(101) surface of α-cristobalite SiO2 with a single-silanol density of 4.9 nm⁻², C atom (in C2F3O2; bonded to 3 F and C) of the adsorbed product of the step OH* + CF3COOH → O2CCF3* + H2O, coverage 0.61 per nm² | r2SCAN ΔSCF on r2SCAN+rVV10 geometries (remark: its lab check passed, but had no case like this; the product may have lower forms) | core-level C 1s binding energy (from the vacuum level of the adsorbate-free surface, calibrated to one measured line) 298.48 eV